crystal & space group & system & functional & remark & result \\
\hline
Zn–Mo pair (neutral atoms, isolated) & - & lowest electronic state found & scalar-relativistic r2SCAN & - & highest occupied orbital energy (2.2 Å apart) -4.12 eV; highest occupied orbital energy (2.4 Å apart) -4.22 eV; highest occupied orbital energy (2.6 Å apart) -4.32 eV \\
clean (110) surface of molybdenum & - & F atom (in F5W; bonded to W) of the adsorbed product of the step WF6 → WF5* + F*, coverage 0.89 per nm² & r2SCAN on r2SCAN+rVV10 geometries & the product may have lower forms; a charge-transfer final state, so the main line may lie higher & Bader charge of F (with the core hole, counting its charge) 0.02 e; adsorbate's gain of Bader electrons with the core hole (which overstates the charge transfer) 0.87 \\
ZnInGaO4 & R3m & interstitial K, with the pure elements as reservoirs & rev-vdW-DF2 with HSE06 band edges & a lower state may be missing; not checked against measurements & formation energy with Fermi level in mid gap 1.78 eV; most stable charge with Fermi level in mid gap 1 e \\
gaseous TaMe2 & - & name: dimethyltantalum & ωB97M-V//ωB97X-D3(BJ) & a ground state's spin is unsure & change in the anion's energy on relaxing from the neutral's geometry -0.07 eV \\
reaction HMe-amd* → Me-amd* + H* on Rh(111) & - & HMe-amd: N,N'-dimethylacetamidine, Me-amd: N,N'-dimethylacetamidinate & harmonic transition-state theory on rev-vdW-DF2 & this method missed its lab check on barriers & log10 of the forward rate constant in s⁻¹ (200 °C) 8.5; log10 of the forward rate constant in s⁻¹ (300 °C) 9.6; log10 of the forward rate constant in s⁻¹ (400 °C) 10.3; log10 of the backward rate constant in s⁻¹ (300 °C, per site at unit coverages) 6.3; log10 of the reaction probability per collision from the gas (300 °C) 0.0 \\
gaseous Au(C9H18N2)(hmds) (C9H18N2 has SMILES CC(C)N1[C-]=[N+](C(C)C)CC1) & - & from the crystal with space group C2/c, 2 formula units per primitive cell & rev-vdW-DF2 & - & dipole moment 8.86 D; mean Au-C bond length 1.983 Å; mean Au-N bond length 2.023 Å \\
ordered Ge$_{0.25}$Si$_{0.75}$ & #115 & Pt$_{\mathrm{Si}}$ defect, an ordered alloy, on the 1c site with 4 Si neighbours at a mean 2.36 Å & HSE06 & this method missed its lab check on levels & zero phonon line (hole capture at charge -1) 0.68 eV; relaxation energy (hole capture at charge -1) 0.14 eV; mean phonon energy (hole capture at charge -1) 30 meV; lower bound on the Huang Rhys factor (hole capture at charge -1) 4.6; classical barrier to nonradiative capture (hole capture at charge -1) 0.51 eV; emission peak if radiative (hole capture at charge -1) 0.54 eV \\
dissociation of adsorbed SiCl$_2$N(CH$_3$)$_2$ into SiClN(CH$_3$)$_2$* and Cl* on Si-terminated NiSi$_2$(111) & - & - & r2SCAN+rVV10//rev-vdW-DF2 & not checked against measurements & reaction energy (each species adsorbed separately) -0.39 eV \\
a-La$_2$Si$_2$O$_7$ & - & reaction La-O + HF → La-F + H-O of one molecule with one La-O bond, at one 2.51 Å bond picked as typical, with the attacked La bonded to 7 O, and the leaving O to 1 Si and 2 La at angles of 97° and 136° to the bond & PBE0-D3(BJ) on r2SCAN+rVV10 geometries & the same calculation in r2SCAN+rVV10 missed its lab check on reaction energies; a learned potential made the glass; other bonds change too; the search is unsure in glasses with a metal; the molecule falls apart with no barrier & reaction energy (from the free gas and the empty glass, negative if favourable) -0.81 eV \\
WSi2 & I4/mmm & free-standing 1.65 nm diameter [100] nanowire, 51 atoms per repeat, as W17Si34, 300 K, current along the wire & RPBE on rescaled r2SCAN geometries & not checked against measurements; functionals differ widely on its moments; the k-mesh may miscount a channel & ballistic conductance (Fermi level shifted by -0.2 eV) 11.0 G₀; ballistic conductance (Fermi level shifted by -0.1 eV) 11.1 G₀; ballistic conductance (Fermi level shifted by +0.1 eV) 5.99 G₀; ballistic conductance (Fermi level shifted by +0.2 eV) 7.11 G₀ \\
gas-phase reaction SiCl3(OAc) → SiCl3 + OAc & - & - & PBE0-D3(BJ) & - & shortest Si-O distance to the leaving ligand in the reactant 1.649 Å; longest Si-O distance to the leaving ligand in the reactant 2.922 Å; total Wiberg-Mayer bond order to the leaving ligand 0.73; relaxed force constant of the bond that breaks 406 N/m; Bader charge on the leaving ligand in the reactant -0.82 e; electronic dissociation energy to unrelaxed fragments 484 kJ/mol \\
bare Ru(0001) & - & reaction Hf(NEtMe)4 → C12H31HfN4* + H* (by C-H scission; Hf(NEtMe)4 = tetrakis(ethylmethylamido)hafnium) at a full inhibitor layer of butylphosphonic acid (bound by BuPO3H2 → PC4H10O3* + ½ H2; 5.7 per nm²), 1.57 nm² cell & rev-vdW-DF2//r2SCAN+rVV10 & not checked against measurements; a structure isn't fully relaxed; a surface atom is drawn up, over an unknown barrier; from a constrained structure, not a true saddle; its electronic state is in doubt; the inhibitors move aside, over an unknown barrier; the reference layer relaxed to a lower form & transition-state energy (relative to the separated reactants) 8.48 eV; activation barrier (from the adsorbed state) 9.07 eV; shift of the transition-state energy by the inhibitor (inhibited less uninhibited surface, each at its best site) 11.19 eV \\
bixbyite In2O3 & Ia-3 & vanadium (V, which isn't a vacancy) on In's site, on the 24d site with 6 O neighbours at a mean 2.19 Å & r2SCAN & - & distance from the V atom to its nearest neighbour, O (charge +2) 1.82 Å; displacement of the V atom from the lattice site (charge +2) 0.09 Å; distance from the V atom to its nearest neighbour, O (charge +1) 1.88 Å; displacement of the V atom from the lattice site (charge +1) 0.05 Å \\
Si(111) with one H on each top Si atom & - & etch step (*Si)3SiH + H2O(g) + H2O(g) → (*Si)3Si(OH) + H2(g) + H2O(g) (H2O replacing H, with a second H2O as the proton's relay), 1.15 nm² cell & HSE06-D3(BJ)//r2SCAN+rVV10 & not checked against measurements & co-adsorption energy of both molecules before reaction (negative if bound) -0.46 eV; reaction energy (from the separated reactants to the separated products) -0.47 eV; reaction energy (from the separated reactants to the adsorbed products, before desorption) -0.81 eV; desorption energy of both gaseous products 0.34 eV \\
Mo((CH3)3CN)2(NH) adsorbed on Mo/N-terminated β-Mo2N(001) & - & - & rev-vdW-DF2 & - & net Bader charge on the adsorbate -1.09 e; work function change on adsorption (one adsorbate per 1.62 nm²) -0.90 eV; highest harmonic wavenumber of the adsorbate 3356 cm-1 \\
ZrF4 adsorbed on hydroxylated α-Al2O3(0001), with 15.3 bridging OH per nm² & - & coverage 0.73 per nm², intact & r2SCAN+rVV10 in VASP & not checked against measurements & adsorption energy (negative if bound) -2.40 eV \\
alpha-AlF3 & R-3c & Mo on Al's site & r2SCAN with HSE06 band edges & the carriers may be the host's own; a charge may not be stable & highest stable charge 3 e \\
Br–W pair (neutral atoms, isolated) & - & lowest electronic state found, spin-unrestricted & scalar-relativistic LDA & unlike r2SCAN's & net number of unpaired spins (1.8 Å apart) 3 \\
polar o-Hf$_{0.5}$Zr$_{0.5}$O$_2$ with 12.5% of the cations replaced by Nd and 3.12% of the O sites left vacant as compensation & - & stress-free, one quasi-random Hf14Zr14Nd4O62 cell, uniform polarization reversal with oxygen crossing the cation planes, through Pbcm & r2SCAN+rVV10 & - & mean travel of the anions relative to the cations 0.764 Å; effective charge of an anion over its travel -2.01 e \\
antipolar Pbca Hf$_{0.5}$Zr$_{0.5}$O$_2$ co-doped with 6.25% Al and 3.12% Ge on the cation sublattice and charge-compensated by 1.56% vacancies on the O sublattice & - & stress-free, one quasi-random Zr15Hf14Al2GeO63 cell & r2SCAN+rVV10 & - & mean Bader charge of Al 2.60 e; mean Bader charge of Hf 2.72 e; mean Bader charge of Zr 2.69 e; mean Bader charge of Ge 2.46 e; mean Bader charge of O -1.37 e \\
amorphous multicomponent oxide with In, Ga and Zn cations in a mole ratio of 2:1:3 & - & O atom (bonded to 3 In and 1 Zn; to 4 In without the defect; 3.65 Å from the defect) at interstitial H (charge -1; as a hydroxyl; nearest metals In at 2.5 Å, Zn at 2.7 Å, In at 2.8 Å, In at 2.8 Å and In at 3.1 Å) & r2SCAN & such values missed their lab check; a learned potential made the glass; it may ionize in a larger cell; metals trap two of the electrons, and in HSE06 such forms are almost never as stable as charge +1; includes a lasting rearrangement of the glass & quadrupole coupling C_Q of ¹⁷O 1.70 MHz; field-gradient asymmetry η 0.56 \\
Sr–Nb pair (neutral atoms, isolated) & - & lowest electronic state found, relative to the separate atoms & scalar-relativistic Hartree-Fock & not checked against measurements & interaction energy (1.3 Å apart) 62.67 eV; interaction energy (1.4 Å apart) 43.01 eV; interaction energy (1.5 Å apart) 29.61 eV; interaction energy (1.6 Å apart) 20.47 eV; interaction energy (1.8 Å apart) 10.10 eV; interaction energy (2 Å apart) 5.164 eV \\
a Si vacancy with added H near the interface of SiO2 on the polar faces of 4H-SiC & - & 3.2 Å into the 4H-SiC from interface 1, the Si face, (0001), of 4H-SiC against SiO2 & HISS & one site in one model; a metastable level in HSE06; a broken-symmetry spin state; the same calculation in HSE06 missed its lab check & transition level above valence band of 4H-SiC (0/-1) 1.78 eV \\
gas-phase reaction SnH3(SMe) → SnH3 + SMe & - & - & PBE0-D3(BJ) & not checked against measurements & bond dissociation enthalpy at 298 K 277.9 kJ/mol; reaction entropy at 298 K and 1 bar 148 J/(mol K) \\